Simulation summary

Ru-doped Σ5 (001) twist grain boundary in fcc Cu, Cu-site substitution at the loosest site, GB area per solute 0.64 nm²
functional: r2SCAN meta-GGA
remark: this method missed its lab check
segregation energy from a substitutional site in bulk Cu (negative if bound): -0.08 eV